Simulation summary

CsSnI2Br (Pmmm), started as P21/m by MACE-MPA-0 (machine-learned potential) => total energy with respect to the Pmmm structure 0.000 meV/atom